DFT results

According to LDA, TiO2:Al,H (rutile, 1 Al_Ti + 1 H_i in 8 f.u.) (lowest arrangement found, (101) film clamped to the lattice of MoO2, space group P1, the ideal rutile cell's axes) (remark: the same calculation in r2SCAN+rVV10 missed its lab check; for one orientation of the dopants; the cell is polar, so this may be a frozen ferroelectric's response; r2SCAN+rVV10 missed a lab check of how strain shifts anatase's soft mode; undoped rutile TiO2 comes out much too soft) has a soft-mode wavenumber along a of 70 cm⁻¹, a frequency of the b-polarised soft phonon of 169 cm⁻¹, a soft-mode frequency ωs in the c direction of 70 cm⁻¹, a fractional soft-mode contribution to ε_ion along a of 0.15, a relative contribution of the soft mode to the lattice dielectric constant along b of 0.35 and a soft-mode share of the c-axis lattice permittivity of 0.11.

At the r2SCAN+rVV10 level, Zr-alloyed anatase TiO2 with 1 Zr on the Ti sublattice per 8 formula units ((001) film at +2% biaxial strain, space group P2, the ideal anatase cell's axes a ≤ b) (remark: this method missed its lab check; the cell is polar, so this may be a frozen ferroelectric's response; r2SCAN+rVV10 missed a lab check of how strain shifts anatase's soft mode) shows a soft-mode wavenumber along a of 220 cm⁻¹, a frequency of the b-polarised soft phonon of 220 cm⁻¹, a soft-mode frequency ωs in the c direction of 126 cm⁻¹, a fractional soft-mode contribution to ε_ion along a of 0.14, a relative contribution of the soft mode to the lattice dielectric constant along b of 0.14 and a soft-mode share of the c-axis lattice permittivity of 0.15.

According to r2SCAN+rVV10, rutile TiO2 ((100) film at +1% biaxial strain, space group C2/m, the ideal rutile cell's axes) (remark: this method missed its lab check; functionals disagree on whether it's polar; its symmetry isn't settled; r2SCAN+rVV10 missed a lab check of how strain shifts anatase's soft mode; undoped rutile TiO2 comes out much too soft) has a soft-mode wavenumber along a of 103 cm⁻¹, a frequency of the b-polarised soft phonon of 76 cm⁻¹, a soft-mode frequency ωs in the c direction of 62 cm⁻¹, a fractional soft-mode contribution to ε_ion along a of 0.99, a relative contribution of the soft mode to the lattice dielectric constant along b of 0.19 and a soft-mode share of the c-axis lattice permittivity of 1.

According to LDA, TiO2 in the rutile structure with Lu on 2 of the Ti sites and 1 O site left vacant in 16 formula units (lowest arrangement found, stress-free, space group P1, the ideal rutile cell's axes a ≤ b) (remark: the same calculation in r2SCAN+rVV10 missed its lab check; the rutile cell can't hold a distortion that may lower it; the cell is polar, so this may be a frozen ferroelectric's response; undoped rutile TiO2 comes out much too soft) has a soft-mode wavenumber along a of 192 cm⁻¹, a frequency of the b-polarised soft phonon of 192 cm⁻¹, a soft-mode frequency ωs in the c direction of 47 cm⁻¹, a fractional soft-mode contribution to ε_ion along a of 0.12, a relative contribution of the soft mode to the lattice dielectric constant along b of 0.12 and a soft-mode share of the c-axis lattice permittivity of 0.66.

At the r2SCAN+rVV10 level, an anatase cell of 8 TiO2 units with 1 Zn and 2 Ta occupying Ti positions (lowest arrangement found, stress-free, space group Cm, the ideal anatase cell's axes a ≤ b) (remark: this method missed its lab check) shows a soft-mode wavenumber along a of 52 cm⁻¹, a frequency of the b-polarised soft phonon of 121 cm⁻¹, a soft-mode frequency ωs in the c direction of 294 cm⁻¹, a fractional soft-mode contribution to ε_ion along a of 0.12, a relative contribution of the soft mode to the lattice dielectric constant along b of 0.15 and a soft-mode share of the c-axis lattice permittivity of 0.18.

At the PBEsol level, Sr-deficient perovskite SrTiO3 with 1 Sr-site vacancy and 2 Sr-site Gd per 8 f.u. (lowest arrangement found, stress-free, space group Pmm2, pseudocubic axes a ≤ b ≤ c) (remark: the same calculation in r2SCAN+rVV10 missed its lab check; the cell is polar, so this may be a frozen ferroelectric's response; omits the quantum motion that keeps real SrTiO3 non-polar) shows a soft-mode wavenumber along a of 90 cm⁻¹, a frequency of the b-polarised soft phonon of 91 cm⁻¹, a soft-mode frequency ωs in the c direction of 138 cm⁻¹, a fractional soft-mode contribution to ε_ion along a of 0.23, a relative contribution of the soft mode to the lattice dielectric constant along b of 0.24 and a soft-mode share of the c-axis lattice permittivity of 0.17.

According to LDA, rutile TiO2 ((100) film clamped to the lattice of WO2, space group C2, the ideal rutile cell's axes) (remark: the same calculation in r2SCAN+rVV10 missed its lab check; one mode may be slightly unstable; r2SCAN+rVV10 missed a lab check of how strain shifts anatase's soft mode; undoped rutile TiO2 comes out much too soft) has a soft-mode wavenumber along a of 165 cm⁻¹, a frequency of the b-polarised soft phonon of 128 cm⁻¹, a soft-mode frequency ωs in the c direction of 174 cm⁻¹, a fractional soft-mode contribution to ε_ion along a of 0.70, a relative contribution of the soft mode to the lattice dielectric constant along b of 0.33 and a soft-mode share of the c-axis lattice permittivity of 0.97.

According to r2SCAN+rVV10, perovskite-type RbTaO3 (stress-free, space group Amm2, pseudocubic axes a ≤ b ≤ c) (remark: this method missed its lab check; functionals disagree on whether it's polar; the cell is polar, so this may be a frozen ferroelectric's response; one mode may be slightly unstable; the soft mode is very sensitive to the pseudopotentials) has a soft-mode wavenumber along a of 16 cm⁻¹, a frequency of the b-polarised soft phonon of 120 cm⁻¹, a soft-mode frequency ωs in the c direction of 120 cm⁻¹, a fractional soft-mode contribution to ε_ion along a of 1, a relative contribution of the soft mode to the lattice dielectric constant along b of 0.64 and a soft-mode share of the c-axis lattice permittivity of 0.13.

According to r2SCAN+rVV10, perovskite CaTiO3 with 1 La for Ca and 1 Al for Ti in 8 formula units (one quasi-random cell, stress-free, space group P1, pseudocubic axes a ≤ b ≤ c) (remark: this method missed its lab check; the cell is polar, so this may be a frozen ferroelectric's response) has a soft-mode wavenumber along a of 53 cm⁻¹, a frequency of the b-polarised soft phonon of 53 cm⁻¹, a soft-mode frequency ωs in the c direction of 61 cm⁻¹, a fractional soft-mode contribution to ε_ion along a of 0.10, a relative contribution of the soft mode to the lattice dielectric constant along b of 0.64 and a soft-mode share of the c-axis lattice permittivity of 0.37.

At the r2SCAN+rVV10 level, an anatase cell of 16 TiO2 units with 1 Y and 1 Ta occupying Ti positions (lowest arrangement found, stress-free, space group P1, the ideal anatase cell's axes a ≤ b) (remark: this method missed its lab check; the cell is polar, so this may be a frozen ferroelectric's response) shows a soft-mode wavenumber along a of 248 cm⁻¹, a frequency of the b-polarised soft phonon of 243 cm⁻¹, a soft-mode frequency ωs in the c direction of 315 cm⁻¹, a fractional soft-mode contribution to ε_ion along a of 0.43, a relative contribution of the soft mode to the lattice dielectric constant along b of 0.38 and a soft-mode share of the c-axis lattice permittivity of 0.20.

At the PBEsol level, perovskite KTaO3 ((001) film at +3% biaxial strain, space group Amm2, pseudocubic axes a ≤ b) (remark: the same calculation in r2SCAN+rVV10 missed its lab check; r2SCAN+rVV10 missed a lab check of how strain shifts anatase's soft mode; the soft mode is very sensitive to the pseudopotentials) shows a soft-mode wavenumber along a of 223 cm⁻¹, a frequency of the b-polarised soft phonon of 223 cm⁻¹, a soft-mode frequency ωs in the c direction of 221 cm⁻¹, a fractional soft-mode contribution to ε_ion along a of 0.39, a relative contribution of the soft mode to the lattice dielectric constant along b of 0.39 and a soft-mode share of the c-axis lattice permittivity of 0.88.

At the LDA level, perovskite-type CaTiO3 ((001) film at +3% biaxial strain, space group Pmn21, pseudocubic axes a ≤ b) (remark: the same calculation in r2SCAN+rVV10 missed its lab check; the cell is polar, so this may be a frozen ferroelectric's response; r2SCAN+rVV10 missed a lab check of how strain shifts anatase's soft mode) shows a soft-mode wavenumber along a of 172 cm⁻¹, a frequency of the b-polarised soft phonon of 172 cm⁻¹, a soft-mode frequency ωs in the c direction of 161 cm⁻¹, a fractional soft-mode contribution to ε_ion along a of 0.15, a relative contribution of the soft mode to the lattice dielectric constant along b of 0.15 and a soft-mode share of the c-axis lattice permittivity of 0.19.

At the r2SCAN+rVV10 level, a (110) superlattice of rutile TiO2 and GeO2 (2 and 1 cation planes in turn, stress-free, space group Cmmm, the ideal rutile cell's axes a ≤ b) (remark: this method missed its lab check; undoped rutile TiO2 comes out much too soft) shows a soft-mode wavenumber along a of 91 cm⁻¹, a frequency of the b-polarised soft phonon of 91 cm⁻¹, a soft-mode frequency ωs in the c direction of 82 cm⁻¹, a fractional soft-mode contribution to ε_ion along a of 0.12, a relative contribution of the soft mode to the lattice dielectric constant along b of 0.12 and a soft-mode share of the c-axis lattice permittivity of 0.59.

According to PBEsol, perovskite (SrTiO3)_8 containing 4 substitutional Ca at Sr positions (one quasi-random cell, (110) film clamped to the lattice of SrRuO3, space group P1, pseudocubic axes a ≤ b) (remark: the same calculation in r2SCAN+rVV10 missed its lab check; the perovskite cell's tilts and polarity may come from its cation order; functionals give different space groups; for one orientation of the dopants; the cell is polar, so this may be a frozen ferroelectric's response; r2SCAN+rVV10 missed a lab check of how strain shifts anatase's soft mode; omits the quantum motion that keeps real SrTiO3 non-polar) has a soft-mode wavenumber along a of 46 cm⁻¹, a frequency of the b-polarised soft phonon of 66 cm⁻¹, a soft-mode frequency ωs in the c direction of 46 cm⁻¹, a fractional soft-mode contribution to ε_ion along a of 0.54, a relative contribution of the soft mode to the lattice dielectric constant along b of 0.15 and a soft-mode share of the c-axis lattice permittivity of 0.30.

According to LDA, a superlattice of alternating (110) layers of perovskite SrTiO3 and LaAlO3 (2 and 2 cation planes in turn, stress-free, space group P2/m, pseudocubic axes a ≤ b) (remark: the same calculation in r2SCAN+rVV10 missed its lab check; omits the quantum motion that keeps real SrTiO3 non-polar) has a soft-mode wavenumber along a of 161 cm⁻¹, a frequency of the b-polarised soft phonon of 185 cm⁻¹, a soft-mode frequency ωs in the c direction of 159 cm⁻¹, a fractional soft-mode contribution to ε_ion along a of 0.39, a relative contribution of the soft mode to the lattice dielectric constant along b of 0.31 and a soft-mode share of the c-axis lattice permittivity of 0.62.

According to PBEsol, TiO2 in the rutile structure with Mg on 1 of the Ti sites and 1 O site left vacant in 8 formula units (lowest arrangement found, (110) film clamped to the lattice of IrO2, space group Cm, the ideal rutile cell's axes a ≤ b) (remark: the same calculation in r2SCAN+rVV10 missed its lab check; functionals disagree on whether it's polar; for one orientation of the dopants; the cell is polar, so this may be a frozen ferroelectric's response; its symmetry isn't settled; r2SCAN+rVV10 missed a lab check of how strain shifts anatase's soft mode; undoped rutile TiO2 comes out much too soft) has a soft-mode wavenumber along a of -10 cm⁻¹, a frequency of the b-polarised soft phonon of -10 cm⁻¹, a soft-mode frequency ωs in the c direction of 157 cm⁻¹, a fractional soft-mode contribution to ε_ion along a of 0.76, a relative contribution of the soft mode to the lattice dielectric constant along b of 0.76 and a soft-mode share of the c-axis lattice permittivity of 0.17.